crystal & system & method & remark & result \\
\hline
Ni ad-cluster of 2 atoms on Si(111) with full H termination, one H to each top Si atom & minimum-energy geometry found, adsorbate–surface reaction allowed & DFT-PBEsol & the same calculation in r2SCAN+rVV10 missed its lab check; an atom lies within the surface; the lowest form lies wholly beneath the top layer; it reacts with the surface, and a lower structure may well be missing & energy per atom above the bulk-metal reference 0.47 eV \\
supported Pd_6 cluster on NH$_{2}$- and NH-covered β-Si$_{3}$N$_{4}$(10-10) (4.5 and 4.5 per nm², respectively) & lowest total energy among the structures sampled, no cluster-surface reaction & r²SCAN+rVV10 & this method missed its lab check; an atom lies within the surface; this method wrongly makes the bulk metal magnetic & energy per atom above the bulk-metal reference 1.60 eV \\
clean IrO$_{2}$(110) surface with an adsorbed W_3 cluster & lowest total energy among the structures sampled, no cluster-surface reaction & DFT-PBEsol & the same calculation in r2SCAN+rVV10 missed its lab check; may include a change of the surface itself; rests on an intact structure that is metastable against reacting with the surface; the thin slab distorts & energy per atom above the bulk-metal reference 1.45 eV; average binding energy per atom of the supported cluster, free-atom reference (positive = bound) 7.69 eV \\